A neutral Ru-on-Al antisite defect in RuPt2NiAl4 (space group I4/mmm) (32-atom supercell) was studied in r2SCAN+rVV10, where its density of states within about 0.4 eV of the Fermi level equals 0.352 states/eV per atom. Within DFT (PBEsol), a S substitutional on N in YTaN2 (space group R-3m) (1 of 14 replaced) is found to have a density of states within about 0.4 eV of the Fermi level of 0.341 states/eV per atom. Within OFR2, Nb2WMo (space group P4/mmm) is found to have a density of states within about 0.4 eV of the Fermi level of 0.687 states/eV per atom. A neutral O monovacancy (site 2 of 4) in BaLaFeBiO6 (space group Cm) (30-atom supercell) was studied in r2SCAN meta-GGA, where its density of states within about 0.4 eV of the Fermi level equals 0.108 states/eV per atom, its spin polarisation near the Fermi level equals 38.28 %, its net spin moment of the cell equals 12.03 μB and its largest spin moment on one atom equals 3.816 μB. A neutral Ge-on-Ir antisite defect (10-fold site) in Ir5Ge7 (space group I4mm) (36-atom supercell) was studied in DFT (PBEsol), where its density of states within about 0.4 eV of the Fermi level equals 0.228 states/eV per atom. Within WC, a Tl substitutional on In in ScPtPdIn (space group F-43m) (1 of 8 replaced) is found to have a density of states within about 0.4 eV of the Fermi level of 0.495 states/eV per atom. An Au substitutional on Ag in AgInSe2 (space group R-3m) (1 of 7 replaced) was studied in DFT (PBEsol), where its density of states within about 0.4 eV of the Fermi level equals 0.363 states/eV per atom. Hf2C (space group Fd-3m) was studied in HSE06 hybrid DFT, where its density of states within about 0.4 eV of the Fermi level equals 0.298 states/eV per atom. PtCu3 (space group Pm-3m) was studied in WC, where its density of states within about 0.4 eV of the Fermi level equals 0.455 states/eV per atom. CeRu2P2 (space group I4/mmm) was studied in DFT (PBEsol), where its density of states within about 0.4 eV of the Fermi level equals 1.378 states/eV per atom. A neutral Ir-on-Ge antisite in CaIr2SiGe (space group P4/nmm) (30-atom cell) was studied in r2SCAN meta-GGA, where its density of states within about 0.4 eV of the Fermi level equals 0.387 states/eV per atom. Mo7Ag (space group C2/m) was studied in WC, where its density of states within about 0.4 eV of the Fermi level equals 0.736 states/eV per atom. Within r2SCAN meta-GGA, Ti substituting for Pt in PtTe2 (space group P-3m1) (25% Ti) (remark: doubtful: the average over energy may be far from the value at the Fermi level itself, and can even change the other way) is found to have a density of states within about 0.4 eV of the Fermi level of 0.333 states/eV per atom. Within DFT (PBEsol), a neutral Ti monovacancy (site 3 of 3) in Zr2Ti3CrN6 (space group Amm2) (24-atom supercell) is found to have a density of states within about 0.4 eV of the Fermi level of 0.345 states/eV per atom, a spin polarisation near the Fermi level of 5.82 %, a net spin moment of the cell of 4.58 μB and a largest spin moment on one atom of 2.042 μB. YSn2 (space group Fddd) was studied in DFT (PBEsol), where its density of states within about 0.4 eV of the Fermi level equals 0.484 states/eV per atom. W substituting for Sc (5-fold site) in Sc8Ru2Al (space group Cm) (1 in 24) was studied in HISS, where its density of states within about 0.4 eV of the Fermi level equals 0.508 states/eV per atom.